First-principles data

We ran r²SCAN on r²SCAN+rVV10 geometries on one H2 molecule in amorphous phase of HfAl2O5 (at one cell's lowest site, centred 2.3 Å from the nearest atom of the undisturbed glass, closest contact H to O 2.27 Å) (remark: not checked against measurements; a learned potential made the glass; for the intact gas, which may also react with the glass) and found that its dissolution energy (referenced to the free gas, negative if favorable) is 0.36 eV.

We ran DFT (r2SCAN) on a Bi atom occupying an O lattice site in IrO2 (P4_2/mnm, no. 136) (remark: not checked against measurements) and found that its solution energy of Bi relative to bulk Bi and O2 is 9.04 eV.

When a Nb atom occupying a Ta lattice site in Ta4N5 (I4/m, no. 87) (rich limits set by the pure elements or spontaneous vacancies, ignoring other compounds) is calculated with RPBE on r²SCAN geometries (remark: not checked against measurements), the solution energy of Nb under Ta-rich conditions, relative to bulk Nb is -0.01 eV and the solution energy of Nb under N-rich conditions, relative to bulk Nb is -1.78 eV.

When a Fe atom occupying a N lattice site in W2N (I4_1/amd, no. 141) is calculated with RPBE on r²SCAN geometries (remark: not checked against measurements; the host's order may not be its lowest), the solution energy of Fe relative to bulk Fe and N2 is 3.73 eV.

When a Cd atom occupying a Si lattice site in NiSi2 (Fm-3m, no. 225) (rich limits set by the pure elements or spontaneous vacancies, ignoring other compounds) is calculated with optB86b-vdW on r²SCAN geometries (remark: not checked against measurements), the solution energy of Cd under Ni-rich conditions, relative to bulk Cd is 0.17 eV and the solution energy of Cd under Si-rich conditions, relative to bulk Cd is 0.66 eV.

When a Li atom occupying a Mo lattice site in MoC (P-6m2, no. 187) is calculated with PBEsol on r²SCAN geometries (remark: not checked against measurements), the Li impurity formation energy, referenced to bulk Li and bulk Mo is 3.95 eV.

When one Ne atom in amorphous phase of Zr2Al2O7 (at one cell's lowest site, centred 2.55 Å from the nearest atom of the undisturbed glass, closest contact Ne to O 2.61 Å) is calculated with r²SCAN+rVV10 (remark: not checked against measurements; a learned potential made the glass), the dissolution energy (referenced to the free gas, negative if favorable) is 0.24 eV and the zero-point energy (ZPE) contribution to the energy of solution is 0.03 eV.

We ran PBEsol on r²SCAN geometries on an extra Ir atom in amorphous CaMgSi2O6 (charge +1, Fermi level at mid-gap, mean over cells' lowest sites) (remark: not checked against measurements; a learned potential made the glass) and found that its solution energy relative to bulk Ir is 3.88 eV and its insertion energy relative to an isolated Ir atom is -4.49 eV.